Calculated properties

a-In–Ga–Zn–O with cation ratio In:Ga:Zn = 2:1:3, Zn atom (bonded to 5 O at 1.99 to 2.49 Å), melt-quench model no. 1, without defects by r2SCAN (remark: such values missed their lab check; a learned potential made the glass) -> ⁶⁷Zn quadrupole coupling C_Q (eQV_zz/h) -20.2 MHz, η (EFG) 0.10
hafnium oxide (HfO2) [P2_1/c, monoclinic], shear along [001] on (110) with the remaining stresses relaxed, baddeleyite cell with a < b < c and β = 100° by r2SCAN -> energy increase ΔE relative to the unsheared crystal at 1.4% shear strain 0.7 meV atom⁻¹, energy increase ΔE relative to the unsheared crystal at 3.5% shear strain 4.1 meV atom⁻¹, energy increase ΔE relative to the unsheared crystal at 7% shear strain 16.3 meV atom⁻¹, energy increase ΔE relative to the unsheared crystal at 10.5% shear strain 36.2 meV atom⁻¹, energy increase ΔE relative to the unsheared crystal at 12.2% shear strain 48.5 meV atom⁻¹, energy increase ΔE relative to the unsheared crystal at 13.1% shear strain 55.0 meV atom⁻¹